Compound; Symmetry; Method; Remark; Mixing enthalpy with respect to Pm ScInGa₂N₄ and Pm ScInAl₂N₄ [meV atom⁻¹]
ScInAlGaN₄; Pm, monoclinic; RPBE; doubtful: it includes the strain energy of another functional's geometry; -1.003